Computed values

Compound; Space group; Method; Result
Sn5GeSb4; I4/mmm; r²SCAN+rVV10; "volume-normalised absorption cross-section of a small spherical particle in water over 400–700 nm 5.3 μm²/μm³; volume-normalised absorption cross-section of a small spherical particle in water over 700–1350 nm 1.4 μm²/μm³"
tetragonal Zr4CoAg; P4/mmm; DFT (r2SCAN); density of electronic states at εF 0.50 per eV per atom
tetragonal CaPdPt2B; P4/mmm; DFT (r2SCAN); "PDOS(EF) of calcium 3d orbitals per eV per atom of Ca 0.096; PDOS(EF) of palladium 4d orbitals per eV per atom of Pd 0.21; PDOS(EF) of platinum 5d orbitals per eV per atom of Pt 0.46; PDOS(EF) of boron 2p orbitals per eV per atom of B 0.44"
RaVS3; Cmc21; DFT (r2SCAN); "energy above the convex hull 0.0 meV per atom; E_coh 4.64 eV per atom; mass density 5.10 g cm⁻³; formation energy with SOC -1.639 eV per atom"
orthorhombic AgCuIn2Sn2S8; Imm2; DFT (r2SCAN); "modulus of rigidity 28.2 GPa; Young's modulus E 75.0 GPa; Poisson's ratio (μ) 0.33; mass density 4.88 g cm⁻³; modulus of hydrostatic compression 73.5 GPa; A^U 1.0"
orthorhombic Ag6AuSn; Pmm2; DFT (r2SCAN); worst-axis resistivity scaling figure of merit ρ0 × λ 17.2 ×10⁻¹⁶ Ω m²
Pb2TeO5; C2/c; DFT (r2SCAN); "Te 5p PDOS per atom integrated over occupied states 1.3; normalized first moment of the occupied Te 5p projected density of states about the VBM -5.57 eV; O 2p PDOS per atom integrated over occupied states 5.0; normalized first moment of the occupied O 2p projected density of states about the VBM -2.68 eV"
tetragonal Ti2Pd3Ag; P4mm; DFT (r2SCAN); "bare Drude plasma energy 3.88 eV; minimum unscreened plasma energy over polarizations 2.98 eV; position of the lowest plasmon resonance 10.56 eV; solar absorptance αs (opaque) 48 %; T_lum (film thickness 10 nm) 21 %; spectral width of the indefinite-permittivity range 0.00 eV"
BaIn2PaCl8; Pmmm; r²SCAN+rVV10; effective mass of electrons along the crystallographic b axis 35 m_e
RbYb(SO4)2; P2/c; DFT (r2SCAN); volume per atom 14.2 Å3/atom
tetragonal SrMg2Zn; P4/nmm; DFT (r2SCAN); "nearest-neighbour Mg–Zn distance 2.87 Å; nearest-neighbour Sr–Zn distance 3.26 Å"
tetragonal Hf4AuIn; P4/mmm; DFT (r2SCAN); ΔHf -0.33 eV per atom